First-principles data

Within r2SCAN, of the electrons alone, at long wavelengths, Li2MgTiO4 (Pc) is found to have a double refraction of 0.032 and a refractive index of 1.758.
Within r²SCAN, CuFeSeS (Pmm2) is found to have a net magnetic moment μ of 0.0 μ_B/atom.
A (10-12)-oriented surface of C1 Os3 Tc2 (P-6m2) was studied in r²SCAN, where its surface formation energy equals 3.6 J/m².
Se3 Sn2 (P-3m1) was studied in rev-vdW-DF2, where its calculated density equals 5.98 g/cm3, its energy above the lowest-energy combination of other phases equals 0 meV/atom and its DOS at EF equals 0.40 per eV per atom.